Crystal  Symmetry  System  Functional  Remark  Result
B2 Ta1  #191  oxygen trapped by the tantalum vacancy, O neighboring 2 B, incl. Ta vacancy formation, μ_O from O2(g), μ_Ta from pure Ta  PBEsol on rescaled r²SCAN geometries  not checked against measurements; the real crystal is probably full of vacancies, unlike this ideal one  solution energy E_sol excluding zero-point energy 1.14 eV; solution energy including r2SCAN zero-point energy 1.20 eV
Al2 Au1  #225  sulfur trapped by the aluminum vacancy, 4 Au and 6 Al around the S atom, energy to form the vacancy counted, S2 gas as the S source, removed Al placed in a pure Al reservoir  r²SCAN+rVV10 on rescaled r²SCAN geometries  not checked against measurements  solution energy E_sol excluding zero-point energy 0.84 eV; solution energy including r2SCAN zero-point energy 0.85 eV
N1 Ta1  #189  point defect Zn_{Ta}, most stable of the symmetry-inequivalent sites  r2SCAN  not checked against measurements; may not be converged with the cell's size  heat of solution of zinc (references: bulk Zn and bulk Ta) 3.14 eV
C1 Mo1  #187  point defect Si_{i}  optB86b-vdW on r²SCAN geometries  not checked against measurements  heat of solution of Si from bulk silicon 4.60 eV
Ir1 Si1  #62  point defect Br_{i}, energetically most favorable site, gaseous Br2 as the Br reservoir  PBEsol on rescaled r²SCAN geometries  not checked against measurements; the lowest interstitial has a host atom off its site, which may take a high barrier to reach; the small cell strains the interstitial, raising its energy  solution energy E_sol excluding zero-point energy 5.58 eV; solution energy including r2SCAN zero-point energy 5.60 eV
Si2 Ti1  #63  point defect Rh_{Si}, most stable of the symmetry-inequivalent sites, chemical-potential limits from the pure elements or the onset of spontaneous vacancies, other compounds neglected  r2SCAN  not checked against measurements  dissolution energy of Rh from bulk Rh (Ti-rich) -1.52 eV; dissolution energy of Rh from bulk Rh (Si-rich) -0.82 eV
C1 W1  #187  point defect Be_{C}, Δμi ≤ 0 and vacancy E_f ≥ 0 as the only bounds on the rich limits, no limits from other compounds  RPBE on r²SCAN geometries  not checked against measurements  dissolution energy of Be from bulk Be (W-rich) 3.10 eV; dissolution energy of Be from bulk Be (C-rich) 3.50 eV
extra Sb atom in PSG with P:Si = 1:8  -  q = +1 e, Fermi level in mid-gap, arithmetic mean over the global-minimum sites of the cells  DD-PBE0 on r²SCAN geometries  not checked against measurements; the glass is a bond-switching model  incorporation energy relative to an isolated Sb atom -0.16 eV
extra bismuth atom in porous organosilicate glass (SiCOH) with a 2:3 methyl-to-Si ratio  -  q = +1 e, Fermi level in mid-gap, arithmetic mean over the global-minimum sites of the cells  r²SCAN+rVV10 on r²SCAN geometries  not checked against measurements; the glass is a bond-switching model  insertion energy relative to bulk Bi 2.88 eV; incorporation energy relative to an isolated Bi atom 0.33 eV
one excess Ni atom in amorphous carbon hydrogenated to 36 at.% H  -  q = +2 e, Fermi level in mid-gap, arithmetic mean over the global-minimum sites of the cells  r²SCAN+rVV10 on r²SCAN geometries  not checked against measurements; the glass is a bond-switching model; charge or spin leaves the guest in some cells; an electronic state is unsure  insertion energy relative to bulk Ni 4.69 eV; incorporation energy relative to an isolated Ni atom -0.16 eV
Ni2Si  Pnma  Pt on Si's site  PBEsol on r²SCAN geometries  not checked against measurements  heat of solution of platinum (references: bulk Pt and bulk Si) 2.09 eV
amorphous phase of TiO2  -  one triplet O2 molecule, lowest-energy site in one cell, centered 2.29 Å from the nearest atom of the pristine glass, shortest O–O contact 2.48 Å  r²SCAN on r²SCAN+rVV10 geometries  not checked against measurements; a learned potential made the glass; bonds of the glass change; the search can miss sites where the gas takes an electron or reacts  solution energy E_sol (gas-phase reference, negative = bound) 1.25 eV
Al1 Mo3  #223  point defect Zr_{Al}, Δμi ≤ 0 and vacancy E_f ≥ 0 as the only bounds on the rich limits, no limits from other compounds  r2SCAN  not checked against measurements  dissolution energy of Zr from bulk Zr (Mo-rich) 1.10 eV; dissolution energy of Zr from bulk Zr (Al-rich) 2.13 eV
Mo1 P1  #187  point defect N_{i}, nitrogen in its most stable position, adjacent to 1 P and 3 Mo, off-site displacement of host P, uptake from NH3 with H2 evolution  r²SCAN+rVV10 on rescaled r²SCAN geometries  not checked against measurements  solution energy E_sol excluding zero-point energy 3.44 eV; solution energy including r2SCAN zero-point energy 3.05 eV
IrAl  Pm-3m  Na on Al's site  optB86b-vdW on r²SCAN geometries  not checked against measurements; may not be converged with the cell's size  heat of solution of sodium (references: bulk Na and bulk Al) 1.82 eV
an extra Ni atom in amorphous SiO2 with one OH group to six Si  -  charge +1, Fermi level at mid-gap, mean over cells' lowest sites  r2SCAN  not checked against measurements; the glass is a bond-switching model  insertion energy relative to bulk Ni 2.02 eV; incorporation energy relative to an isolated Ni atom -2.57 eV
RuTi  Pm-3m  La on Ti's site  optB86b-vdW on r²SCAN geometries  not checked against measurements  heat of solution of lanthanum (references: bulk La and bulk Ti) 3.54 eV
Ni1 Si2  #225  point defect Sc_{Ni}  optB86b-vdW on r²SCAN geometries  not checked against measurements  heat of solution of scandium (references: bulk Sc and bulk Ni) 2.79 eV
Ta interstitial in a-Ni50Ta50  -  optimized from starting points in the largest free-volume pockets, avg. over sites  RPBE on r²SCAN geometries  not checked against measurements; a learned potential made the glass  insertion energy relative to bulk Ta 1.16 eV
K interstitial in a-Y2Si2O7  -  q = +1 e, Fermi level in mid-gap, arithmetic mean over the global-minimum sites of the cells  r2SCAN  not checked against measurements; a learned potential made the glass; the glass settled further in some cells  insertion energy relative to bulk K -2.03 eV; incorporation energy relative to an isolated K atom -2.88 eV
N1 Nb1  #187  point defect Cr_{Nb}, Δμi ≤ 0 and vacancy E_f ≥ 0 as the only bounds on the rich limits, no limits from other compounds  optB86b-vdW on r²SCAN geometries  not checked against measurements  dissolution energy of Cr from bulk Cr (Nb-rich) 1.87 eV; dissolution energy of Cr from bulk Cr (N-rich) -0.81 eV
Ir interstitial in hydrogenated amorphous silicon carbonitride (a-SiCN:H, 21 at.% H)  -  q = +1 e, Fermi level in mid-gap, arithmetic mean over the global-minimum sites of the cells  HSE06 on r²SCAN geometries  not checked against measurements; the glass is a bond-switching model; the guest binds to a flaw of the glass in some cells  incorporation energy relative to an isolated Ir atom -6.71 eV
Ta  Im-3m  Ca on Ta's site  r2SCAN  not checked against measurements; may not be converged with the cell's size  heat of solution of Ca from bulk calcium 3.27 eV
Al1 Os1  #221  point defect Cu_{Os}, Δμi ≤ 0 and vacancy E_f ≥ 0 as the only bounds on the rich limits, no limits from other compounds  r2SCAN  not checked against measurements  dissolution energy of Cu from bulk Cu (Os-rich) 0.08 eV; dissolution energy of Cu from bulk Cu (Al-rich) -0.80 eV
Nb4N3  I4/mmm  O trapped at a vacancy of N, the lowest of the inequivalent N sites, O next to 6 Nb, including the vacancy's formation, O taken from H2O with release of H2, removed N referred to the pure element  r2SCAN  not checked against measurements  solution energy E_sol excluding zero-point energy 1.17 eV; zero-point-corrected energy of solution ΔE_sol 0.94 eV
B2 Hf1  #191  point defect K_{Hf}, Δμi ≤ 0 and vacancy E_f ≥ 0 as the only bounds on the rich limits, no limits from other compounds  PBEsol on r²SCAN geometries  not checked against measurements; may not be converged with the cell's size  dissolution energy of K from bulk K (Hf-rich) 7.29 eV; dissolution energy of K from bulk K (B-rich) 4.06 eV
Ti  #194  point defect Be_{Ti}  r2SCAN  not checked against measurements  heat of solution of Be from bulk beryllium 0.30 eV
B2 Nb1  #191  vanadium dopant on a Nb site  r2SCAN  not checked against measurements; the ideal crystal is unstable in this method  heat of solution of vanadium (references: bulk V and bulk Nb) 0.16 eV
Re  #194  point defect Na_{Re}  PBEsol on r²SCAN geometries  not checked against measurements  heat of solution of Na from bulk sodium 4.25 eV
Al1 Sc1  #221  point defect Ir_{Al}, Δμi ≤ 0 and vacancy E_f ≥ 0 as the only bounds on the rich limits, no limits from other compounds  optB86b-vdW on r²SCAN geometries  not checked against measurements  dissolution energy of Ir from bulk Ir (Sc-rich) -2.11 eV; dissolution energy of Ir from bulk Ir (Al-rich) -1.16 eV
RhSi  Pnma  Sb on Rh's site  PBEsol on r²SCAN geometries  not checked against measurements  heat of solution of antimony (references: bulk Sb and bulk Rh) 4.09 eV
Mo1 Si2  #139  point defect In_{i}  RPBE on r²SCAN geometries  not checked against measurements; may not be converged with the cell's size; a lower, disordered structure isn't counted; it pushes an atom of Si off its site  heat of solution of In from bulk indium 7.18 eV